Simulation summary

CdCu2SiTe4 (Ama2), +4.5% shear strain between [100] and [010] by HSE06 hybrid DFT → m_e* 0.19 m_e
Al2GaSb3 (P3m1), P3m1 order with 33% unlike pairs by r2SCAN meta-GGA → cell volume per atom 29.3 Å^3/atom
GaNb4C2P (P-6m2) by MACE-MPA-0 (machine-learned potential) (remark: without LO-TO splitting) → highest Γ-point phonon frequency 510 cm⁻¹
PdGe (palladium monogermanide) (Cmcm), on the lattice of PdSb by vdW-DF3-opt2 → DOS within ~0.2 eV of E_F 0.699 states/eV per atom, average electron speed at the Fermi level 5.705 10⁵ m/s
C4H10Br2CuN10 (P-1), at 4 GPa by r2SCAN+D3(BJ) → magnetic moment 0.04 μB/atom
Cd3MgS4 (R-3m) by DFT (PBEsol) → calculated minimum direct energy gap 0.704 eV
ilmenite-type zinc metatitanate (R-3), -1% uniaxial strain along [0001] by HSE06 hybrid DFT → m_e* 2.80 m_e
SnFe2 (P-3m1), spins ferromagnetic by HSE06 hybrid DFT (remark: doubtful: it includes the strain energy of another functional's geometry) → ΔH_f 0.24 eV atom⁻¹
S (P3221), at 0.5 GPa by GLLB-SC → hole effective mass (harmonic mean over directions) 1.730 m_e
Ta2SnSe4 (Imm2) by r2SCAN meta-GGA → DOS within ~0.2 eV of E_F 0.367 states/eV per atom
CmPt2 (Fd-3m), at 3 GPa by WC → DOS within ~0.2 eV of E_F 0.498 states/eV per atom, spin polarization around the Fermi energy -7.51 %, highest spin magnetic moment among all atomic sites 6.637 Bohr magnetons
Cu2SrGeSe4 (I-42m) by DFT (PBEsol) → cell volume per atom 22.9 Å^3/atom